DFT results

r2SCAN predicts that Cu4O3 in I41/amd has an incompressibility of 140 GPa. r2SCAN gives Rh2CdSi in P4/mmm an incompressibility of 184 GPa.